Simulation summary

Q: What does r2SCAN give for monoclinic Cu2Al2Te3Se (110) (C2, no. 5)?
A: The surface energy is 0.4 J/m2.

Task: estimate the r2SCAN result for monoclinic NiPd2Sn4 (C2/m, no. 12).
Answer: density 8.98 g/cm³, energy above competing phases 16 meV/atom, cohesive energy 4.03 eV/atom and states at Fermi level 0.33 per eV per atom